Simulation summary

| compound | symmetry | theory | result | lab value |
|---|---|---|---|---|
| CsRh₃PbSe₂ | #166 | DFT (r2SCAN) | volumetric mass density 6.90 g/cm^3; E_coh per atom 3.95 eV/atom; electronic density of states at the Fermi level N(EF) 0.69 per eV per atom | - |
| Rb₃ScV₂O₈ | #164 | r2SCAN+rVV10 | volumetric mass density 3.91 g/cm^3; E_hull (compound itself excluded from the hull) -32 meV/atom; E_coh per atom 5.62 eV/atom | - |
| BaFe4O7 | P312 | r2SCAN+U | volumetric mass density 4.91 g/cm^3 | - |
| K₃Cr₄S₈ | #160 | DFT (r2SCAN) | volumetric mass density 3.03 g/cm^3; E_hull (compound itself excluded from the hull) 22 meV/atom; E_coh per atom 3.85 eV/atom; electronic density of states at the Fermi level N(EF) 0.43 per eV per atom | - |
| LiMnO₂ (lithium manganese(III) oxide) | #36 | r2SCAN+U+rVV10 | volumetric mass density 4.23 g/cm^3; E_hull (compound itself excluded from the hull) 51 meV/atom | LiMnO2 (orthorhombic, Pmmn): density = 4.2 g/cm³ |
| Li₂MgSn | #216 | DFT (r2SCAN) | volumetric mass density 3.36 g/cm^3; E_coh per atom 2.43 eV/atom | - |
| HfZrO2F4 | C2 | DFT (r2SCAN) | volumetric mass density 6.08 g/cm^3; E_hull (compound itself excluded from the hull) 9 meV/atom; E_coh per atom 6.60 eV/atom | - |
| Ti₂O₂(BO₃) | #15 | DFT (PBE) | volumetric mass density 3.92 g/cm^3; E_hull (compound itself excluded from the hull) 99 meV/atom; E_coh per atom 6.76 eV/atom; electronic density of states at the Fermi level N(EF) 0.34 per eV per atom | - |